First-principles data

Rh5IrIn6 (P2/m) by r²SCAN → unscreened intraband plasma energy 4.99 eV, minimum unscreened plasma energy over polarizations 4.24 eV, lowest-energy plasmon 11.93 eV, percentage of solar radiation absorbed by an opaque slab 45 %, luminous transmittance of a 10 nm thick film 31 %, hyperbolic bandwidth 0.00 eV
Sr3Ni6Sb4P2 (#71) by r²SCAN → unscreened intraband plasma energy 3.26 eV, minimum unscreened plasma energy over polarizations 1.90 eV, lowest-energy plasmon 15.08 eV, plasmonic quality factor −ε_1/ε_2 at 633 nm 0.13, percentage of solar radiation absorbed by an opaque slab 47 %, luminous transmittance of a 10 nm thick film 38 %
V3Mn2Rh (P4/mmm) by r²SCAN → unscreened intraband plasma energy 4.38 eV, minimum unscreened plasma energy over polarizations 4.24 eV, lowest-energy plasmon 11.90 eV, plasmonic quality factor −ε_1/ε_2 at 633 nm 0.00, percentage of solar radiation absorbed by an opaque slab 41 %, luminous transmittance of a 10 nm thick film 22 %
Mg3Au2Ga (#71) by r²SCAN → unscreened intraband plasma energy 7.05 eV, minimum unscreened plasma energy over polarizations 4.63 eV, lowest-energy plasmon 9.44 eV, plasmonic quality factor −ε_1/ε_2 at 633 nm 1.0, percentage of solar radiation absorbed by an opaque slab 21 %, luminous transmittance of a 10 nm thick film 22 %
Cu2Ga2Al (#59) by r²SCAN → unscreened intraband plasma energy 6.40 eV, minimum unscreened plasma energy over polarizations 5.27 eV, lowest-energy plasmon 14.88 eV, plasmonic quality factor −ε_1/ε_2 at 633 nm 0.23, percentage of solar radiation absorbed by an opaque slab 30 %, luminous transmittance of a 10 nm thick film 11 %
CsCmO3 (Pm-3m) by r²SCAN → unscreened intraband plasma energy 2.45 eV, lowest-energy plasmon 2.58 eV, photon-energy span of the clear window above the plasmon 0.00 eV, plasmonic quality factor −ε_1/ε_2 at 633 nm 0.99, percentage of solar radiation absorbed by an opaque slab 54 %, luminous transmittance of a 10 nm thick film 77 %
Y4AlSi3 (#25) by r²SCAN → unscreened intraband plasma energy 3.39 eV, minimum unscreened plasma energy over polarizations 1.73 eV, lowest-energy plasmon 14.59 eV, percentage of solar radiation absorbed by an opaque slab 53 %, luminous transmittance of a 10 nm thick film 32 %, hyperbolic bandwidth 0.00 eV
Mg5Au3 (#140) by r²SCAN → unscreened intraband plasma energy 4.87 eV, minimum unscreened plasma energy over polarizations 4.75 eV, lowest-energy plasmon 9.80 eV, plasmonic quality factor −ε_1/ε_2 at 633 nm 1.2, percentage of solar radiation absorbed by an opaque slab 22 %, luminous transmittance of a 10 nm thick film 21 %
BaLa2MgCo (#123) by r²SCAN → unscreened intraband plasma energy 3.01 eV, lowest-energy plasmon 9.81 eV, plasmonic quality factor −ε_1/ε_2 at 633 nm 0.33, percentage of solar radiation absorbed by an opaque slab 40 %, luminous transmittance of a 10 nm thick film 28 %, hyperbolic bandwidth 0.00 eV
Zr3TlS (#63) by r²SCAN → unscreened intraband plasma energy 3.15 eV, minimum unscreened plasma energy over polarizations 2.39 eV, lowest-energy plasmon 16.83 eV, percentage of solar radiation absorbed by an opaque slab 46 %, luminous transmittance of a 10 nm thick film 26 %, hyperbolic bandwidth 0.00 eV
Y2RhSb (P21/m) by r²SCAN → unscreened intraband plasma energy 1.85 eV, minimum unscreened plasma energy over polarizations 1.12 eV, lowest-energy plasmon 14.21 eV, percentage of solar radiation absorbed by an opaque slab 50 %, luminous transmittance of a 10 nm thick film 28 %, hyperbolic bandwidth 0.00 eV
LaIr2SnP (#129) by r²SCAN → unscreened intraband plasma energy 3.45 eV, minimum unscreened plasma energy over polarizations 2.47 eV, lowest-energy plasmon 15.94 eV, percentage of solar radiation absorbed by an opaque slab 50 %, luminous transmittance of a 10 nm thick film 24 %, hyperbolic bandwidth 0.00 eV
Sr4Mg3Zn2 (#12) by r²SCAN → unscreened intraband plasma energy 3.28 eV, minimum unscreened plasma energy over polarizations 2.47 eV, lowest-energy plasmon 9.20 eV, plasmonic quality factor −ε_1/ε_2 at 633 nm 1.2, percentage of solar radiation absorbed by an opaque slab 29 %, luminous transmittance of a 10 nm thick film 45 %
CaScNi2Ge2 (P-3m1) by r²SCAN → unscreened intraband plasma energy 3.92 eV, minimum unscreened plasma energy over polarizations 2.46 eV, lowest-energy plasmon 15.19 eV, percentage of solar radiation absorbed by an opaque slab 51 %, luminous transmittance of a 10 nm thick film 32 %, hyperbolic bandwidth 0.58 eV
Ba2CaOsO6 (#225) by r²SCAN → unscreened intraband plasma energy 1.50 eV, lowest-energy plasmon 0.80 eV, photon-energy span of the clear window above the plasmon 1.67 eV, percentage of solar radiation absorbed by an opaque slab 81 %, luminous transmittance of a 10 nm thick film 88 %, average interband ε₂ between 800 and 2500 nm 0.19
Ba2Pt4ZnSb3 (#115) by r²SCAN → unscreened intraband plasma energy 4.07 eV, minimum unscreened plasma energy over polarizations 3.27 eV, lowest-energy plasmon 12.14 eV, percentage of solar radiation absorbed by an opaque slab 46 %, luminous transmittance of a 10 nm thick film 32 %, hyperbolic bandwidth 0.00 eV